Computed values

| Crystal | Symmetry | Theory | Shear modulus [GPa] | Young's modulus [GPa] | experiment |
|---|---|---|---|---|---|
| Ca3NaO6Sb | R-3c | DFT-r2SCAN | 58 | 145 | - |
| Ba6La6Pd24RhZn8 | Pm-3m | DFT-r2SCAN | 31 | 82 | - |
| Ca3Te2Se | P63/mmc | r2SCAN+rVV10 | 28 | 69 | - |
| SnTeTi | P4/nmm | DFT-r2SCAN | 53 | 131 | - |
| GeOsSe | Pmn2_1 | r2SCAN+rVV10 | 114 | 275 | - |
| B4Fe4GeO20S2 | P-3 | r2SCAN+U+rVV10 | 60 | 145 | - |
| Hf4InS8 | R-3m | DFT-r2SCAN | 20 | 47 | - |
| Al4CaO16PbSi4 | P-3 | r2SCAN+rVV10 | 46 | 120 | - |
| Ag2CTi2 | R-3m | DFT-r2SCAN | 67 | 170 | - |
| AsCs3Ga2SiTe5 | P-1 | r2SCAN+rVV10 | 6 | 17 | - |
| CuAl3O6 | R3 | DFT-r2SCAN | 147 | 367 | - |
| Ba2H6Mg | P-3m1 | r2SCAN+rVV10 | 34 | 81 | - |
| BeMgTe2 | I-42d | r2SCAN+rVV10 | 23 | 59 | - |
| Ag15Pd | P-6m2 | r2SCAN+rVV10 | 35 | 95 | - |
| Al8Cu9Rh | R-3m | DFT-r2SCAN | 47 | 125 | - |
| Rb2S4SeThZn2 | Cmcm | DFT-r2SCAN | 16 | 40 | - |
| KO6Rh3 | P6_3/m | DFT-r2SCAN | 22 | 59 | - |
| KN18Si6TaW6 | C2/m | DFT-r2SCAN | 73 | 186 | - |
| CaGaNi2 | Pmma | DFT-r2SCAN | 43 | 107 | - |
| Hf5Zn6Zr | Cmmm | DFT-r2SCAN | 54 | 142 | - |
| Hf2BC | Cmcm | DFT-r2SCAN | 165 | 396 | - |
| Ni4ZnZr | F-43m | DFT-r2SCAN | 78 | 205 | - |
| ordered K0.5Na0.5H2N3O9 | P1 | r2SCAN+D3 | 6 | 15 | - |
| Al7Ta6 | R-3m | DFT-r2SCAN | 103 | 257 | - |
| magnesium ditantalate | Pbcn | DFT-r2SCAN | 84 | 214 | - |
| O2Ti5 | C2/c | DFT-r2SCAN | 89 | 228 | - |
| N4ScTi5 | C2/m | DFT-r2SCAN | 133 | 329 | - |
| Ac5Sb4F3 | P-1 | DFT-r2SCAN | 31 | 77 | - |
| BiNaTe2 | Fd-3m | DFT-r2SCAN | 19 | 47 | - |
| Br2CuOY | P4/nmm | DFT-r2SCAN | 16 | 38 | - |
| CsCl-type rubidium bromide | Pm-3m | DFT-PBEsol | 10 | 25 | RbBr (Fm-3m): shear modulus = 6.5 GPa (298 K, Hill average of single-crystal elastic constants, ultrasonic), Young's modulus = 17 GPa (polycrystal, 298 K) |
| LiMgMnIn13GaAs16 | P1 | r2SCAN+rVV10 | 25 | 66 | - |